Within r²SCAN + spin-orbit coupling, CsAu$_3$S$_2$ (No. 164) is found to have a Seebeck coefficient S of the undoped material at 900 K of -266 μV K⁻¹.
Cu2Al2Te3S (C2) was studied in r²SCAN + spin-orbit coupling, where its Seebeck coefficient S of the undoped material in its most conductive direction at 900 K equals -253 μV K⁻¹, its undoped Seebeck coefficient along the second-best conducting direction at 900 K equals -447 μV K⁻¹ and its intrinsic Seebeck coefficient along the least conductive principal axis at 900 K equals -442 μV K⁻¹.